short-circuited RuO2(100)/Hf0.5Zr0.5O2(001)/RuO2(100) capacitor with a polar Pca2_1 film and O-terminated electrodes, 8 cation planes thick, ordered alloy, rutile RuO2 strained to fit the film, abrupt single-domain model, polarization counted from cubic fluorite, with 1 O removed for each outermost cation at its top interface, polarized toward the top interface
functional: HSE06 band edges on the r2SCAN+rVV10 line-up
remark: this method missed its lab check; an electrode reconstructed
electron Schottky barrier height with polarization pointing away from the interface: 3.97 eV
electron injection barrier at the electrode to which the polarization points: 2.79 eV
hole SBH at the interface on the tail side of the polarization vector: 1.81 eV
hole barrier Φh at the interface with positive bound polarization charge: 3.00 eV

capacitor stack at 0 V (film: wurtzite Al0.86Sc0.14N (0001), both electrodes: N-terminated WN (0001)), 8 cation planes thick, ordered alloy with zigzag chains of the rarer cation, NiAs-type WN strained to fit the film, abrupt single-domain model
functional: r2SCAN+rVV10
remark: the same calculation in HSE06 missed its lab check; an electrode reconstructed
electron Schottky barrier height with polarization pointing away from the interface: 3.02 eV
electron injection barrier at the electrode to which the polarization points: 3.35 eV
hole SBH at the interface on the tail side of the polarization vector: 0.90 eV
hole barrier Φh at the interface with positive bound polarization charge: 0.58 eV

short-circuited TiN(111)/ZrO2(001)/TiN(111) capacitor with a polar Pca2_1 film and Ti-terminated electrodes, 8 cation planes thick, rock-salt TiN strained to fit the film, abrupt single-domain model, polarization counted from cubic fluorite, with 1/2 O removed and 1/2 N added for each outermost cation at its top interface, polarized toward the top interface
functional: TASK on r2SCAN+rVV10 geometries
remark: the same calculation in HSE06 missed its lab check; a band edge is near the Fermi level in r2SCAN+rVV10, so carriers may spill into the film; electrons in the film probably pin an interface's barrier
electron Schottky barrier height with polarization pointing away from the interface: 1.01 eV
electron injection barrier at the electrode to which the polarization points: 0.07 eV
hole SBH at the interface on the tail side of the polarization vector: 4.14 eV
hole barrier Φh at the interface with positive bound polarization charge: 5.07 eV

short-circuited Al(001)/BaTiO3(001)/Al(001) capacitor with a tetragonal P4mm film, 16 cation planes thick, ending in TiO2 below and BaO above, fcc Al strained to fit the film, started as one domain, polarized toward the top interface, polarity named as it started
functional: PBEsol with a finer k-mesh on r2SCAN+rVV10 geometries
remark: the same calculation in HSE06 missed its lab check; the film split into two opposed domains, so its polarization and field are only means; an electrode reconstructed; carriers spilled into the film in r2SCAN+rVV10, so barriers and fields reflect a pinned band edge, not the interface; rough, as the potential in the film isn't linear
electron Schottky barrier height with polarization pointing away from the interface: -0.19 eV
electron injection barrier at the electrode to which the polarization points: -0.59 eV
hole SBH at the interface on the tail side of the polarization vector: 1.94 eV
hole barrier Φh at the interface with positive bound polarization charge: 2.34 eV

short-circuited TiN(111)/HfO2(001)/TiN(111) capacitor with a polar Pca2_1 film and Ti-terminated electrodes, 10 cation planes thick, rock-salt TiN strained to fit the film, abrupt single-domain model, polarization counted from cubic fluorite
functional: HSE06 band edges on the r2SCAN+rVV10 line-up
remark: this method missed its lab check
electron Schottky barrier height with polarization pointing away from the interface: 1.61 eV
electron injection barrier at the electrode to which the polarization points: 1.68 eV
hole SBH at the interface on the tail side of the polarization vector: 4.53 eV
hole barrier Φh at the interface with positive bound polarization charge: 4.46 eV

short-circuited TaN(111)/Hf0.5Zr0.5O2(001)/TaN(111) capacitor with a polar Pca2_1 film and Ta-terminated electrodes, 8 cation planes thick, ordered alloy, rock-salt TaN strained to fit the film, abrupt single-domain model, polarization counted from cubic fluorite, with 1/2 F added for each outermost cation at its top interface, polarized away from the top interface
functional: TASK on r2SCAN+rVV10 geometries
remark: the same calculation in HSE06 missed its lab check; an electrode reconstructed
electron Schottky barrier height with polarization pointing away from the interface: 1.65 eV
electron injection barrier at the electrode to which the polarization points: 2.14 eV
hole SBH at the interface on the tail side of the polarization vector: 3.71 eV
hole barrier Φh at the interface with positive bound polarization charge: 3.21 eV

a shorted capacitor of wurtzite ZnO (0001) between N-ended WN(0001) electrodes, 8 cation planes thick, NiAs-type WN strained to fit the film, abrupt single-domain model
functional: HSE06 band edges on the r2SCAN+rVV10 line-up
remark: this method missed its lab check; an electrode reconstructed; a band edge is near the Fermi level in r2SCAN+rVV10, so carriers may spill into the film
electron Schottky barrier height with polarization pointing away from the interface: 0.54 eV
electron injection barrier at the electrode to which the polarization points: 0.88 eV
hole SBH at the interface on the tail side of the polarization vector: 2.01 eV
hole barrier Φh at the interface with positive bound polarization charge: 1.67 eV

short-circuited TiB2(0001)/HfO2(001)/TiB2(0001) capacitor with a polar Pca2_1 film and Ti-terminated electrodes, 8 cation planes thick, AlB2-type TiB2 strained to fit the film, abrupt single-domain model, polarization counted from cubic fluorite
functional: RPBE on r2SCAN+rVV10 geometries
remark: the same calculation in HSE06 missed its lab check
electron Schottky barrier height with polarization pointing away from the interface: 1.02 eV
electron injection barrier at the electrode to which the polarization points: 0.64 eV
hole SBH at the interface on the tail side of the polarization vector: 3.51 eV
hole barrier Φh at the interface with positive bound polarization charge: 3.89 eV

slab of Pca2_1 Hf0.5Zr0.5O2(111) in contact on both sides with the (111) surface of short-circuited platinum electrodes, 6 cation planes thick, ordered alloy, fcc Pt strained to fit the film, abrupt single-domain model, polarization counted from cubic fluorite, with Y in place of all the outermost cations and 1/2 O removed for each outermost cation at its top interface, polarized toward the top interface
functional: LDA on r2SCAN+rVV10 geometries
remark: the same calculation in HSE06 missed its lab check; an electrode reconstructed
electron Schottky barrier height with polarization pointing away from the interface: 2.02 eV
electron injection barrier at the electrode to which the polarization points: 2.33 eV
hole SBH at the interface on the tail side of the polarization vector: 1.89 eV
hole barrier Φh at the interface with positive bound polarization charge: 1.58 eV

short-circuited Mo(110)/Pca2_1-Hf0.5Zr0.5O2(001)/Mo(110) heterostructure, 8 cation planes thick, ordered alloy, bcc Mo strained to fit the film, abrupt single-domain model, polarization counted from cubic fluorite, with Ti in place of all the outermost cations at its top interface, polarized toward the top interface
functional: PBEsol with a finer k-mesh on r2SCAN+rVV10 geometries
remark: the same calculation in HSE06 missed its lab check
electron injection barrier at the electrode to which the polarization points: 1.90 eV

short-circuited W(110)/Pca2_1-ZrO2(001)/W(110) heterostructure, 8 cation planes thick, bcc W strained to fit the film, abrupt single-domain model, polarization counted from cubic fluorite, with 1/2 O added and 1/2 H added for each outermost cation at its top interface, polarized away from the top interface
functional: LDA on r2SCAN+rVV10 geometries
remark: the same calculation in HSE06 missed its lab check
electron Schottky barrier height with polarization pointing away from the interface: 1.13 eV
electron injection barrier at the electrode to which the polarization points: 1.56 eV
hole SBH at the interface on the tail side of the polarization vector: 2.66 eV
hole barrier Φh at the interface with positive bound polarization charge: 2.24 eV

short-circuited Ru(0001)/Pca2_1-Hf0.5Zr0.5O2(111)/Ru(0001) heterostructure, 6 cation planes thick, ordered alloy, hcp Ru strained to fit the film, abrupt single-domain model, polarization counted from cubic fluorite, with Sn in place of all the outermost cations at its top interface, polarized away from the top interface
functional: r2SCAN+rVV10
remark: the same calculation in HSE06 missed its lab check; the film became distorted at an interface
electron Schottky barrier height with polarization pointing away from the interface: 2.49 eV
electron injection barrier at the electrode to which the polarization points: 2.11 eV
hole SBH at the interface on the tail side of the polarization vector: 2.04 eV
hole barrier Φh at the interface with positive bound polarization charge: 2.42 eV

a shorted capacitor of polar (Pca21) HfO2 (001) between W(110) electrodes, 8 cation planes thick, bcc W strained to fit the film, abrupt single-domain model, polarization counted from cubic fluorite, with 1 O added for each outermost cation at its top interface, polarized toward the top interface
functional: PBEsol on r2SCAN+rVV10 geometries
remark: the same calculation in HSE06 missed its lab check
electron Schottky barrier height with polarization pointing away from the interface: 1.51 eV
electron injection barrier at the electrode to which the polarization points: 1.54 eV
hole SBH at the interface on the tail side of the polarization vector: 2.85 eV
hole barrier Φh at the interface with positive bound polarization charge: 2.82 eV

short-circuited Mo(110)/Pca2_1-HfO2(001)/Mo(110) heterostructure, 8 cation planes thick, bcc Mo strained to fit the film, abrupt single-domain model, polarization counted from cubic fluorite, with 1/2 O added for each outermost cation at its top interface, polarized toward the top interface
functional: HSE06 band edges on the r2SCAN+rVV10 line-up
remark: this method missed its lab check
electron Schottky barrier height with polarization pointing away from the interface: 2.26 eV
electron injection barrier at the electrode to which the polarization points: 2.08 eV
hole SBH at the interface on the tail side of the polarization vector: 3.86 eV
hole barrier Φh at the interface with positive bound polarization charge: 4.04 eV

short-circuited Pt(001)/BaTiO3(001)/Pt(001) capacitor with a tetragonal P4mm film, 17 cation planes thick, ending in BaO, fcc Pt strained to fit the film, abrupt single-domain model, with Pb in place of all the outermost cations at its top interface, polarized away from the top interface
functional: PBEsol with a finer k-mesh on r2SCAN+rVV10 geometries
remark: the same calculation in HSE06 missed its lab check
electron Schottky barrier height with polarization pointing away from the interface: 0.71 eV
electron injection barrier at the electrode to which the polarization points: 0.97 eV
hole SBH at the interface on the tail side of the polarization vector: 1.12 eV
hole barrier Φh at the interface with positive bound polarization charge: 0.86 eV

short-circuited Ag(001)/PbZr0.5Ti0.5O3(001)/Ag(001) capacitor with a tetragonal P4mm film, 16 cation planes thick, ending in (Zr,Ti)O2 below and PbO above, ordered alloy, fcc Ag strained to fit the film, single domain, polarized toward the top interface
functional: HSE06 band edges on the r2SCAN+rVV10 line-up
remark: this method missed its lab check; sensitive to the k-mesh
electron Schottky barrier height with polarization pointing away from the interface: 2.26 eV
electron injection barrier at the electrode to which the polarization points: 1.51 eV
hole SBH at the interface on the tail side of the polarization vector: 1.28 eV
hole barrier Φh at the interface with positive bound polarization charge: 2.03 eV

hexagonal wurtzite Al0.67Sc0.33N(0001) slab between the Ti-terminated (111) surfaces of two TiN electrodes shorted together, 8 cation planes thick, ordered alloy with zigzag chains of the rarer cation, rock-salt TiN strained to fit the film, single domain, with Al in place of the metal of the electrode's first plane at its top interface, polarized away from the top interface
functional: r2SCAN+rVV10
remark: the same calculation in HSE06 missed its lab check; the electrode is strained by up to 5.6%; an interface reacted
electron Schottky barrier height with polarization pointing away from the interface: 0.58 eV
electron injection barrier at the electrode to which the polarization points: 1.72 eV
hole SBH at the interface on the tail side of the polarization vector: 2.71 eV
hole barrier Φh at the interface with positive bound polarization charge: 1.58 eV

short-circuited Al(001)/PbTiO3(001)/Al(001) capacitor with a tetragonal P4mm film, 16 cation planes thick, ending in TiO2 below and PbO above, fcc Al strained to fit the film, abrupt single-domain model, polarized away from the top interface
functional: TASK on r2SCAN+rVV10 geometries
remark: the same calculation in HSE06 missed its lab check; an electrode reconstructed; sensitive to the k-mesh; carriers spilled into the film in r2SCAN+rVV10, so barriers and fields reflect a pinned band edge, not the interface
electron Schottky barrier height with polarization pointing away from the interface: 0.35 eV
electron injection barrier at the electrode to which the polarization points: -0.53 eV
hole SBH at the interface on the tail side of the polarization vector: 2.12 eV
hole barrier Φh at the interface with positive bound polarization charge: 2.99 eV

a shorted capacitor of polar (Pca21) Hf0.5Zr0.5O2 (001) between TiC(110) electrodes, 8 cation planes thick, ordered alloy, rock-salt TiC strained to fit the film, single domain, polarization counted from cubic fluorite
functional: RPBE on r2SCAN+rVV10 geometries
remark: the same calculation in HSE06 missed its lab check; an electrode reconstructed; an interface reacted
electron Schottky barrier height with polarization pointing away from the interface: 1.65 eV
electron injection barrier at the electrode to which the polarization points: 1.13 eV
hole SBH at the interface on the tail side of the polarization vector: 2.51 eV
hole barrier Φh at the interface with positive bound polarization charge: 3.03 eV

capacitor stack at 0 V (film: wurtzite Al0.75Y0.25N (0001), both electrodes: B-terminated ZrB2 (0001)), 8 cation planes thick, ordered alloy with zigzag chains of the rarer cation, AlB2-type ZrB2 strained to fit the film, abrupt single-domain model
functional: TASK on r2SCAN+rVV10 geometries
remark: the same calculation in HSE06 missed its lab check; the electrode is strained by up to 5.6%
electron Schottky barrier height with polarization pointing away from the interface: 1.72 eV
electron injection barrier at the electrode to which the polarization points: 2.88 eV
hole SBH at the interface on the tail side of the polarization vector: 2.58 eV
hole barrier Φh at the interface with positive bound polarization charge: 1.42 eV

short-circuited Fe(001)/PbTiO3(001)/Fe(001) capacitor with a tetragonal P4mm film, 17 cation planes thick, ending in TiO2, bcc Fe strained to fit the film, abrupt single-domain model
functional: PBEsol on r2SCAN+rVV10 geometries
remark: the same calculation in HSE06 missed its lab check; carriers spilled into the film in r2SCAN+rVV10, so barriers and fields reflect a pinned band edge, not the interface; electrons in the film probably pin an interface's barrier
electron Schottky barrier height with polarization pointing away from the interface: 0.18 eV
electron injection barrier at the electrode to which the polarization points: -0.30 eV
hole SBH at the interface on the tail side of the polarization vector: 1.48 eV
hole barrier Φh at the interface with positive bound polarization charge: 1.96 eV

shorted capacitor of tetragonal (P4mm) BaTiO3 (001) on SrO-ended SrRuO3(001) and under Pt(001), 17 cation planes thick, ending in TiO2, cubic perovskite SrRuO3 and fcc Pt strained to fit the film, abrupt single-domain model, polarized away from the top interface
functional: PBEsol with a finer k-mesh on r2SCAN+rVV10 geometries
remark: the same calculation in HSE06 missed its lab check; sensitive to spin; a band edge is near the Fermi level in r2SCAN+rVV10, so carriers may spill into the film
electron Schottky barrier height with polarization pointing away from the interface: 0.25 eV
electron injection barrier at the electrode to which the polarization points: 0.02 eV
hole SBH at the interface on the tail side of the polarization vector: 1.57 eV
hole barrier Φh at the interface with positive bound polarization charge: 1.80 eV

(0001)-oriented wurtzite Al0.67Sc0.33N between shorted (111)-oriented platinum electrodes, 8 cation planes thick, ordered alloy with zigzag chains of the rarer cation, fcc Pt strained to fit the film, abrupt single-domain model, with 1 N removed and 1 O added for each outermost cation at its top interface, polarized away from the top interface
functional: r2SCAN+rVV10
remark: the same calculation in HSE06 missed its lab check
electron Schottky barrier height with polarization pointing away from the interface: 1.80 eV
electron injection barrier at the electrode to which the polarization points: 2.20 eV
hole SBH at the interface on the tail side of the polarization vector: 1.58 eV
hole barrier Φh at the interface with positive bound polarization charge: 1.18 eV

a shorted capacitor of tetragonal (P4mm) PbZr0.5Ti0.5O3 (001) between Pt(001) electrodes, 16 cation planes thick, ending in (Zr,Ti)O2 below and PbO above, ordered alloy, fcc Pt strained to fit the film, abrupt single-domain model, polarized away from the top interface
functional: PBEsol on r2SCAN+rVV10 geometries
remark: the same calculation in HSE06 missed its lab check
electron Schottky barrier height with polarization pointing away from the interface: 1.73 eV
electron injection barrier at the electrode to which the polarization points: 0.71 eV
hole SBH at the interface on the tail side of the polarization vector: 0.68 eV
hole barrier Φh at the interface with positive bound polarization charge: 1.70 eV

a shorted capacitor of wurtzite AlN (0001) between Ti-ended TiN(111) electrodes, 8 cation planes thick, rock-salt TiN strained to fit the film, abrupt single-domain model, with 1/3 N added for each outermost cation at its top interface, polarized toward the top interface
functional: PBEsol with a finer k-mesh on r2SCAN+rVV10 geometries
remark: the same calculation in HSE06 missed its lab check
electron Schottky barrier height with polarization pointing away from the interface: 1.81 eV
electron injection barrier at the electrode to which the polarization points: 2.62 eV
hole SBH at the interface on the tail side of the polarization vector: 2.44 eV
hole barrier Φh at the interface with positive bound polarization charge: 1.63 eV

short-circuited Ta(110)/Pca2_1-ZrO2(001)/Ta(110) heterostructure, 8 cation planes thick, bcc Ta strained to fit the film, abrupt single-domain model, polarization counted from cubic fluorite
functional: TASK on r2SCAN+rVV10 geometries
remark: the same calculation in HSE06 missed its lab check
electron injection barrier at the electrode to which the polarization points: 1.70 eV

short-circuited TiN(111)/Hf0.5Zr0.5O2(001)/TiN(111) capacitor with a polar Pca2_1 film and Ti-terminated electrodes, 8 cation planes thick, ordered alloy, rock-salt TiN strained to fit the film, abrupt single-domain model, polarization counted from cubic fluorite, with Mo in place of the metal of the electrode's first plane at its top interface, polarized toward the top interface
functional: PBEsol on r2SCAN+rVV10 geometries
remark: the same calculation in HSE06 missed its lab check
electron Schottky barrier height with polarization pointing away from the interface: 0.80 eV
electron injection barrier at the electrode to which the polarization points: 1.69 eV
hole SBH at the interface on the tail side of the polarization vector: 3.26 eV
hole barrier Φh at the interface with positive bound polarization charge: 2.37 eV

a shorted capacitor of polar (Pca21) Hf0.5Zr0.5O2 (001) between Si-ended CoSi2(001) electrodes, 8 cation planes thick, ordered alloy, fluorite-type CoSi2 strained to fit the film, abrupt single-domain model, polarization counted from cubic fluorite, with 1/2 N added for each outermost cation at its top interface, polarized toward the top interface
functional: LDA on r2SCAN+rVV10 geometries
remark: the same calculation in HSE06 missed its lab check; the electrode is strained by up to 5.1%
electron Schottky barrier height with polarization pointing away from the interface: 1.14 eV
electron injection barrier at the electrode to which the polarization points: 0.74 eV
hole SBH at the interface on the tail side of the polarization vector: 2.83 eV
hole barrier Φh at the interface with positive bound polarization charge: 3.24 eV

short-circuited VN(111)/ZrO2(001)/VN(111) capacitor with a polar Pca2_1 film and V-terminated electrodes, 8 cation planes thick, rock-salt VN strained to fit the film, abrupt single-domain model, polarization counted from cubic fluorite
functional: PBEsol on r2SCAN+rVV10 geometries
remark: the same calculation in HSE06 missed its lab check; the electrode is strained by up to 5.0%
electron injection barrier at the electrode to which the polarization points: 1.30 eV

hexagonal wurtzite Al0.86Sc0.14N(0001) slab between the N-terminated (111) surfaces of two NbN electrodes shorted together, 8 cation planes thick, ordered alloy with zigzag chains of the rarer cation, rock-salt NbN strained to fit the film, single domain
functional: LDA on r2SCAN+rVV10 geometries
remark: the same calculation in HSE06 missed its lab check; an electrode reconstructed; an interface reacted
electron Schottky barrier height with polarization pointing away from the interface: 2.69 eV
electron injection barrier at the electrode to which the polarization points: 2.13 eV
hole SBH at the interface on the tail side of the polarization vector: 0.39 eV
hole barrier Φh at the interface with positive bound polarization charge: 0.95 eV

(0001)-oriented wurtzite Al0.67Sc0.33N between shorted (110)-oriented molybdenum electrodes, 8 cation planes thick, ordered alloy with zigzag chains of the rarer cation, bcc Mo strained to fit the film, abrupt single-domain model, with 1/3 N added for each outermost cation at its top interface, polarized toward the top interface
functional: HSE06 band edges on the r2SCAN+rVV10 line-up
remark: this method missed its lab check
electron Schottky barrier height with polarization pointing away from the interface: 1.39 eV
electron injection barrier at the electrode to which the polarization points: 1.91 eV
hole SBH at the interface on the tail side of the polarization vector: 2.88 eV
hole barrier Φh at the interface with positive bound polarization charge: 2.35 eV

short-circuited TaC(111)/ZrO2(001)/TaC(111) capacitor with a polar Pca2_1 film and C-terminated electrodes, 8 cation planes thick, rock-salt TaC strained to fit the film, abrupt single-domain model, polarization counted from cubic fluorite
functional: RPBE on r2SCAN+rVV10 geometries
remark: the same calculation in HSE06 missed its lab check; an electrode reconstructed
electron injection barrier at the electrode to which the polarization points: 2.06 eV
hole barrier Φh at the interface with positive bound polarization charge: 1.94 eV